Computed values

MoN (space group P63/mmc), W substituting for Mo (site 1 of 2), 25% W | r2SCAN+SOC | DOS near EF (about ±0.4 eV): 0.357 states/eV per atom
lithium rhodium silicide LiRh2Si2 (space group P4/mbm, #127), V_Si^0, 30-atom cell | PBE | DOS near EF (about ±0.4 eV): 0.269 states/eV per atom
cobalt nickel silicide CoNi3Si8 (space group Pm-3m, #221) | r2SCAN | DOS near EF (about ±0.4 eV): 0.161 states/eV per atom
tantalum niobium nitride TaNbN2 (space group P-3m1, #164) | optB88-vdW | DOS near EF (about ±0.4 eV): 0.181 states/eV per atom
AuSb2 (space group Pa-3), Zn substituting for Au, 25% Zn | PBE+D3(BJ) | DOS near EF (about ±0.4 eV): 0.389 states/eV per atom
CaRh2 intermetallic (space group Fd-3m, #227), V_Rh^0, 24-atom cell | PBEsol | DOS near EF (about ±0.4 eV): 0.956 states/eV per atom
SrHg intermetallic (space group R-3m, #166) | r2SCAN | DOS near EF (about ±0.4 eV): 0.626 states/eV per atom
Si4CGe3 (space group R3m), neutral Si vacancy (site 3 of 4), 32-atom cell | GFN1-xTB (tight binding) | DOS near EF (about ±0.4 eV): 0.342 states/eV per atom
TaWN2 (space group Imm2), neutral N vacancy, 32-atom cell | PBE | DOS near EF (about ±0.4 eV): 0.313 states/eV per atom
tantalum molybdenum nitride TaMoN2 (space group P3m1, #156), P_N (site 2 of 4), 1 in 16 | PBE | DOS near EF (about ±0.4 eV): 0.322 states/eV per atom
MoSiC2 (space group R3m, #160), V_C^0 (4-fold site), 28-atom cell | PBE (remark: doubtful: the average over energy may be far from the value at the Fermi level itself, and can even change the other way) | DOS near EF (about ±0.4 eV): 0.431 states/eV per atom
NbMoSSe3 (space group P3m1), Cl substituting for S (next to 3 Nb), 1 in 6 | GFN1-xTB (tight binding) (remark: doubtful: it relaxed to a cell whose proportions differ from the given one's by over 8%) | DOS near EF (about ±0.4 eV): 0.482 states/eV per atom
RhIrO4 (space group Cmmm) | PBE | DOS near EF (about ±0.4 eV): 0.485 states/eV per atom
Si3CGe2 (space group P3m1), P substituting for Ge (site 2 of 2), 25% P | GFN1-xTB (tight binding) | DOS near EF (about ±0.4 eV): 0.242 states/eV per atom
tantalum tungsten selenide TaWSe4 (space group P-6m2, #187), Nb_Ta, 1 in 4 | optB88-vdW | DOS near EF (about ±0.4 eV): 0.358 states/eV per atom
NiCu2Zn intermetallic (space group P4/mmm, #123) | r2SCAN | DOS near EF (about ±0.4 eV): 0.290 states/eV per atom
Zr3HfCN3 (space group Amm2, #38), Pb_Hf, 1 in 4 | r2SCAN | DOS near EF (about ±0.4 eV): 0.263 states/eV per atom
Sn2CSi (space group P3m1), N substituting for C, 25% N | PBE | DOS near EF (about ±0.4 eV): 0.242 states/eV per atom
Co3Zn2 intermetallic (space group P3m1, #156) | PBEsol | DOS near EF (about ±0.4 eV): 0.857 states/eV per atom | spin polarization ratio near the Fermi energy: -43.98 % | maximum local spin moment: 1.540 μB
infinite-layer CuCaO2, Sr_Ca, 1 in 8 | PBEsol | DOS near EF (about ±0.4 eV): 0.181 states/eV per atom
NbWS2Se2 (space group P-6m2), neutral S vacancy, 24-atom cell | GFN1-xTB (tight binding) (remark: doubtful: the average over energy may be far from the value at the Fermi level itself, and can even change the other way) | DOS near EF (about ±0.4 eV): 0.658 states/eV per atom
hafnium zirconium titanium nitride HfZrTi6N8 (space group P2/m, #10) | PBEsol | DOS near EF (about ±0.4 eV): 0.397 states/eV per atom
TaWS2Se2 (space group P3m1), neutral W-on-Se antisite (next to 3 W), 24-atom cell | TPSS | DOS near EF (about ±0.4 eV): 0.486 states/eV per atom
4H-Ag (space group P63/mmc), neutral Ag vacancy (site 1 of 2), 36-atom cell | SCC-DFTB (tight binding) | DOS near EF (about ±0.4 eV): 0.347 states/eV per atom